Calculated properties

SnTe2 in Pa-3, (110) surface, 10.6 Å film | GGA-PBEsol | mean nearest-neighbour (NN) spacing 2.882 Å | extent of the slab's atomic coordinates along the surface normal 8.961 Å | closest atom–atom distance 2.744 Å
LiMoS2 in No. 2, neutral S-on-Li antisite (SLi) (site 2 of 2), 32-atom cell, chemical potentials of the pure elements | HSE06 (remark: doubtful: it includes the strain energy of another functional's geometry) | formation energy E_f 3.68 eV
GaB4As5 in Imm2, (100) surface, 3.5 Å film | HSE06 (remark: doubtful: it includes the strain energy of another functional's geometry) | E_surf 0.84 J m⁻²
InGa5PAs5 in P2, Cd substituting for Ga (site 2 of 3), 1 in 10 | r2SCAN+rVV10 (remark: doubtful) | total magnetic moment per cell 0.330 μB | highest spin magnetic moment among all atomic sites 0.045 μB
scheelite-type ScVO4 in No. 88, Cu replacing vanadium (Cu_V), 1-in-10 replacement | GGA-PBEsol | total magnetic moment per cell 2 μB | highest spin magnetic moment among all atomic sites 0.481 μB
Cd3Hg4ZnS8 in No. 6 | r²SCAN | lattice parameter a 6.734 Å | unit cell dimension b 4.120 Å | cell parameter along the c axis 14.36 Å
TiMo8 in C2/m, (100) surface, 6.0 Å film | GGA-PBEsol | E_surf 3.46 J m⁻²
O′3-type Na3SbCo2O6, (010) slab, film thickness 9.1 Å | HSE06 | highest spin magnetic moment among all atomic sites 2.688 μB